Computed values

## AuSbTe4 in P2/m
r2SCAN+rVV10 results
calculated density: 7.43 g/cm³
energy relative to competing phases: 40 meV atom⁻¹
cohesive energy Ec: 2.82 eV atom⁻¹
DOS at EF: 0.28 per eV per atom

## LaPd3Se4 in Pm-3n
r2SCAN+rVV10 results
calculated density: 7.35 g/cm³
energy relative to competing phases: -1 meV atom⁻¹
cohesive energy Ec: 4.53 eV atom⁻¹
DOS at EF: 0.41 per eV per atom

## LaRhGe in Pnma
DFT (PBEsol) results
formation energy per atom: -0.90 eV atom⁻¹

## beryllium-doped GaP with a dopant concentration of 10^18.35 cm⁻³, annealed at 350 °C after growth at 850 °C, an anion share of 0.5 and a hydrogen partial pressure of 10^−3.5 bar
HSE (33% exact exchange) with charged-cell correction results
acceptor energy level: 0.0392 eV

## 4H-SiC, doped with 10^19.3 cm⁻³ Al, grown at 2175 °C with anion share 1 and 10^−1 bar of hydrogen
Our DFT code (r2SCAN) results
remark: hydrogen from H2 or its compound with the anion, whichever gives it the lower chemical potential
decimal logarithm of the hole number density per cubic centimetre: 18.54
acceptor energy level: 0.160 eV
chemical-potential supersaturation: -1.24 eV

## 4H-SiC, doped with 10^20.2 cm⁻³ Al, grown at 2200 °C with anion share 1 and 10^−1 bar of hydrogen, annealed at 1200 °C
Our DFT code (r2SCAN) results
remark: hydrogen from H2 or its compound with the anion, whichever gives it the lower chemical potential; in holes, at the solubility limit
log10 doping limit (cm⁻³): 20.65

## germanium containing 10^19.9 gallium atoms per cm³, grown in a 10^−4 bar hydrogen atmosphere at 900 °C and then heat-treated at 600 °C
VASP (PBEsol with hybrid band edges) results
remark: in holes, at the solubility limit
log10 doping limit (cm⁻³): 20.67

## Ba3Pd2Ag2 in Immm, (001)-oriented surface
DFT (r2SCAN) results
γ_surf: 0.36 J/m^2

## Cs2HgO2 in I4/mmm
r2SCAN+rVV10 results
calculated density: 6.04 g/cm³
energy relative to competing phases: -221 meV atom⁻¹
cohesive energy Ec: 2.80 eV atom⁻¹

## Zr2Rh2Pb in P4/mbm
DFT (PBEsol) results
calculated density: 10.59 g/cm³
DOS at EF: 0.40 per eV per atom

## LaTi3SnBi3 in Fmmm
DFT (r2SCAN) results
net magnetic moment μ: 0.00 μ_B/atom

## ilmenite potassium metaantimonate
rev-vdW-DF2 results
calculated band gap: 2.72 eV